With r2SCAN+rVV10, we obtain for the etch step (*Ge)SiH2F → *GeF + SiH2(g) (SiH2 leaving) on (111) surface of germanium with every outermost atom terminated by a single hydrogen atom (1.25 nm² cell) (remark: other bonds change too; the saddle covers only part of the step) a change in the slab's outward dipole per simulation cell on going from the unreacted surface to the saddle point of -0.14 e Å, a q_Hirshfeld(reacting Ge, TS) of 0.15 e, a q_Hirshfeld(reacting Si, TS) of 0.16 e and a q_Hirshfeld(reacting F, TS) of -0.14 e. With r2SCAN+rVV10, we obtain for the reaction CH2* → CH* + H* (decomposition of an adsorbed fragment; the group's H moves to a surface Ge atom that is three or more bonds from its site) bridging neighbouring atoms of two dimers in one row (Ge and Ge) on Si(001)-2×1 topped by a layer of Ge and otherwise clean (2.36 nm² cell) (remark: a state with two lone dangling bonds may have a lower, spin-polarized form; the surface rearranged as it relaxed) a change in the cell's outward dipole with the products adsorbed, from the surface before the step of -0.01 e Å.